We ran r2SCAN+rVV10 on Pd3Nd2Sb4 (space group P63/mcm, No. 193) (remark: 4f moments left out) and found that its magnetic moment is 0.00 μ_B/atom.
When Al3CoFe (space group R3m, No. 160) is calculated with DFT-r2SCAN, the magnetic moment is 0.48 μ_B/atom.